Crystal  System  Functional  Remark  Result
diffusive transport of hafnium along the Rh(111)/TiN(111) coincidence interface (TiN terminated by Ti)  matched at 16:13 surface cells, rotated by 13.9°, TiN strained by -0.4% and -0.4%  RPBE  the same calculation in r2SCAN missed its lab check; an idealized interface; metastable, as the host can rebuild around the defect  diffusion activation energy along [-101], including any defect formation 2.95 eV; diffusion activation energy along [1-21], including any defect formation 2.95 eV; activation energy in the easiest direction minus the bulk value -0.33 eV; effective boundary activation energy with segregation, Q_gb + E_seg, minus the bulk activation energy (lowest-Q direction) -0.32 eV
Mg diffusion along the Σ9 (221)[1-10] symmetric tilt grain boundary in fcc Al  -  DFT (r2SCAN)  this method missed its lab check  diffusion activation energy along [11-4], including any defect formation 1.05 eV
Ta diffusion along the (10-12)[1-210] symmetric tilt grain boundary in hcp Ru  -  DFT (PBEsol)  the same calculation in r2SCAN missed its lab check  diffusion activation energy along [1-210], including any defect formation 4.16 eV; diffusion activation energy along [10-1-1], including any defect formation 4.72 eV; activation energy in the easiest direction minus the bulk value -1.20 eV; effective boundary activation energy with segregation, Q_gb + E_seg, minus the bulk activation energy (lowest-Q direction) -1.76 eV
grain-boundary diffusion of Mn along the Σ11 (113)[1-10] symmetric tilt boundary of fcc Ir  -  DFT (r2SCAN)  this method missed its lab check  diffusion activation energy along [1-10], including any defect formation 2.66 eV; diffusion activation energy along [33-2], including any defect formation 3.74 eV; activation energy in the easiest direction minus the bulk value -1.61 eV; effective boundary activation energy with segregation, Q_gb + E_seg, minus the bulk activation energy (lowest-Q direction) -1.72 eV
nitrogen diffusion along the Σ9 (114)[1-10] symmetric tilt grain boundary in bcc W  -  RPBE  the same calculation in r2SCAN missed its lab check  diffusion activation energy along [1-10], including any defect formation 0.89 eV; diffusion activation energy along [22-1], including any defect formation 2.74 eV; activation energy in the easiest direction minus the bulk value 0.21 eV; effective boundary activation energy with segregation, Q_gb + E_seg, minus the bulk activation energy (lowest-Q direction) -2.22 eV
Zr diffusion in bulk Cu  -  DFT (r2SCAN)  this method missed its lab check  Q = E_f + E_m (E_f = 0 if no defect must form) 1.55 eV
intergranular self-diffusion in fcc gold along the (114)[1-10] symmetric tilt boundary (Σ = 9)  -  DFT (PBEsol)  the same calculation in r2SCAN missed its lab check  diffusion activation energy along [1-10], including any defect formation 0.80 eV; diffusion activation energy along [22-1], including any defect formation 1.07 eV
Mg diffusion along the Si-terminated 3C-SiC(111)/Rh(111) coincidence interface  matched at 4:3 surface cells, rotated by 30°, SiC strained by 0.7% and 0.7%  DFT (PBEsol)  the same calculation in r2SCAN missed its lab check; an idealized interface  diffusion activation energy along [-101], including any defect formation 3.54 eV; diffusion activation energy along [1-21], including any defect formation 3.54 eV; activation energy in the easiest direction minus the bulk value -0.38 eV; effective boundary activation energy with segregation, Q_gb + E_seg, minus the bulk activation energy (lowest-Q direction) -0.68 eV
grain-boundary diffusion of As along the Σ11 (113)[1-10] symmetric tilt boundary of fcc Rh  -  RPBE  the same calculation in r2SCAN missed its lab check  diffusion activation energy along [1-10], including any defect formation 2.23 eV; diffusion activation energy along [33-2], including any defect formation 2.52 eV; activation energy in the easiest direction minus the bulk value -0.32 eV; effective boundary activation energy with segregation, Q_gb + E_seg, minus the bulk activation energy (lowest-Q direction) -0.77 eV
Mn transport along the coincidence interface of Ru(0001) with TiN(111), Ti-terminated  matched at 16:13 surface cells, rotated by 13.9°, TiN strained by 0.3% and 0.3%  DFT (PBEsol)  the same calculation in r2SCAN missed its lab check; an idealized interface  diffusion activation energy along [2-1-10], including any defect formation 4.35 eV; diffusion activation energy along [01-10], including any defect formation 4.35 eV; activation energy in the easiest direction minus the bulk value -0.91 eV; effective boundary activation energy with segregation, Q_gb + E_seg, minus the bulk activation energy (lowest-Q direction) -1.00 eV
Al diffusion along the Σ5 (001) twist grain boundary in bcc Mo  -  DFT (r2SCAN)  this method missed its lab check  diffusion activation energy along [310], including any defect formation 2.55 eV; diffusion activation energy along [-130], including any defect formation 2.55 eV; activation energy in the easiest direction minus the bulk value -1.90 eV; effective boundary activation energy with segregation, Q_gb + E_seg, minus the bulk activation energy (lowest-Q direction) -2.18 eV
N diffusion along the coherent interface of Rh(111) with Ru(0001)  matched at 1:1 surface cells, rotated by 0°, Ru strained by -0.6% and -0.6%  RPBE  the same calculation in r2SCAN missed its lab check; an idealized interface  diffusion activation energy along [-101], including any defect formation 1.11 eV; diffusion activation energy along [1-21], including any defect formation 1.11 eV; activation energy in the easiest direction minus the bulk value -0.03 eV; effective boundary activation energy with segregation, Q_gb + E_seg, minus the bulk activation energy (lowest-Q direction) -0.16 eV
H diffusion along the coincidence interface of Cu(111) with N-terminated wurtzite AlN(000-1)  matched at 13:9 surface cells, rotated by 13.9°, AlN strained by -2.2% and -2.2%  DFT (PBEsol)  the same calculation in r2SCAN missed its lab check; an idealized interface; some host atoms leave their sites in the lowest form; the cell's two interfaces act on each other across the thin layer  diffusion activation energy along [-101], including any defect formation 0.96 eV; diffusion activation energy along [1-21], including any defect formation 0.96 eV; activation energy in the easiest direction minus the bulk value 0.55 eV; effective boundary activation energy with segregation, Q_gb + E_seg, minus the bulk activation energy (lowest-Q direction) -0.38 eV
Zn diffusion along the coincidence interface of Cu(111) with Ta-terminated WC-type TaN(0001)  matched at 4:3 surface cells, rotated by 30°, TaN strained by -0.6% and -0.6%  RPBE  the same calculation in r2SCAN missed its lab check; an idealized interface; may depend on the cell's width  diffusion activation energy along [-101], including any defect formation 0.96 eV; diffusion activation energy along [1-21], including any defect formation 0.96 eV; activation energy in the easiest direction minus the bulk value -0.68 eV; effective boundary activation energy with segregation, Q_gb + E_seg, minus the bulk activation energy (lowest-Q direction) -0.73 eV
Sn diffusion along the coincidence interface of Mo(001) with TiN(001)  matched at 8:9 surface cells, rotated by 45°, TiN strained by -0.7% and -0.7%  DFT (PBEsol)  the same calculation in r2SCAN missed its lab check; an idealized interface  diffusion activation energy along [010], including any defect formation 2.96 eV; diffusion activation energy along [-100], including any defect formation 2.96 eV; activation energy in the easiest direction minus the bulk value -1.03 eV; effective boundary activation energy with segregation, Q_gb + E_seg, minus the bulk activation energy (lowest-Q direction) -2.32 eV
B diffusion along the coincidence interface of Cu(111) with Ti-terminated TiN(111)  matched at 4:3 surface cells, rotated by 30°, TiN strained by -2.4% and -2.4%  DFT (PBEsol)  the same calculation in r2SCAN missed its lab check; an idealized interface  diffusion activation energy along [-101], including any defect formation 0.75 eV; diffusion activation energy along [1-21], including any defect formation 0.75 eV; activation energy in the easiest direction minus the bulk value -0.23 eV; effective boundary activation energy with segregation, Q_gb + E_seg, minus the bulk activation energy (lowest-Q direction) -1.52 eV